Computed values

Task: estimate the r2SCAN result for cubic Th6Cd23 [No. 225].
Answer: fraction of the positive contribution to thermal expansion canceled by modes with negative Grüneisen parameters at 300 K (r2SCAN) 0.00 %, orientationally averaged coefficient of linear thermal expansion αL at 300 K from fully quasiharmonic r²SCAN calculations 20.7 ×10⁻⁶ K⁻¹ and estimated high-temperature product of volumetric thermal expansion coefficient and isothermal bulk modulus (r2SCAN) 3.77 MPa/K

Task: estimate the r2SCAN result for tetragonal tricalcium aluminate (Ca3Al2O6) [No. 139].
Answer: max. principal κL (300 K, BTE, r2SCAN) 8.49 W/m-K and relative increase in r²SCAN κ_lat at T = 300 K on removing phonon-isotope scattering 0.39 %

Q: What does r2SCAN give for the (-111) triclinic Sr3Al3N5 surface [No. 2]?
A: The surface energy is 1.18 J m⁻².

Task: estimate the r2SCAN result for double perovskite strontium aluminum tantalate [No. 225] (temperature: 300).
Answer: r2SCAN BTE lattice thermal conductivity along c at 300 K 9.25 W/m-K

Task: estimate the r2SCAN, from the optical spectrum result for hexagonal Lu5Ge3 [No. 193].
Answer: plasma frequency of the conduction electrons 2.06 eV

Task: estimate the r2SCAN result for the (110) Heusler Ru2MnGa surface.
Answer: work function Φ 4.57 eV

Task: estimate the HSE06 result for hexagonal Cs3Cr2Br9 [No. 194].
Answer: calculated E_gap 3.06 eV

Task: estimate the r2SCAN result for MnCoP [Pnma].
Answer: maximum local magnetic moment 3.14 μ_B, abs((N_↑ − N_↓)/(N_↑ + N_↓)) at EF 48 % and magnetic energy difference ΔE = E_other − EFM (lowest-energy other order) 50 meV per magnetic atom

Q: What does r2SCAN give for the (10-11) hexagonal SrLa2Ga6 surface [No. 191]?
A: The surface energy is 1.14 J m⁻².

Q: What does r2SCAN+rVV10 give for tetragonal MgCdSn2P4 [No. 82]?
A: The ΔHf is -0.28 eV per atom.

Q: What does r2SCAN give for tetragonal MnAl2 [No. 139]?
A: The resistivity times electron mean free path along the axis where the product is smallest is 9.7 10⁻¹⁶ Ω m², the ρ0λ along the worst transport axis is 73.0 10⁻¹⁶ Ω m² and the transport spin polarisation Pt (negative for minority spin) is 0.00 %.

Q: What does r2SCAN give for tetragonal Hf3Ni4Sb4 [No. 121]?
A: The cell volume per atom is 19.8 Å^3/atom.